Computed values

| Formula | Space group | System | Functional | Remark | Isotropic ¹⁷O hyperfine coupling a [MHz] | Axial ¹⁷O hyperfine coupling b (A∥ = a + 2b) [MHz] | Quadrupole coupling eQVzz/h of ¹⁷O [MHz] | Net spin on the atom (in its Voronoi cell) [electrons] |
|---|---|---|---|---|---|---|---|---|
| o-hafnium oxide | Pca21, no. 29 | substitutional Ta on the Hf site adjacent to substitutional C on the O site, charge 0, spin 1/2, on the O site with 3 Hf at a mean 2.10 Å, about C1 symmetry, nucleus: O with 3 Hf at 2.14 to 2.24 Å and 1 Ta at 2.21 Å, 2.74 Å from the atom with the most spin | DD-PBE0 on HSE06 geometries | this charge is never the stable one; the electron may be partly the host's own | -20.7 | -6.08 | -2.20 | 0.043 |